At the PBE level, the (10-12) SrAgGe surface in P6_3/mmc shows a work function of 3.67 eV.

At the r2SCAN level, the (112) Er3Pt2 surface in I4/mcm shows a work function of 3.18 eV.

According to r2SCAN, the (103) ZrPd2 surface in I4/mmm has a work function of 4.05 eV.

At the r2SCAN level, the (010) CrB-type ThRh surface shows a work function of 3.88 eV.